Within HSEsol, hexagonal MnS (P6₃/mmc, no. 194) (at the lattice parameters of MnSe) is found to have a theoretical band gap of 2.45 eV.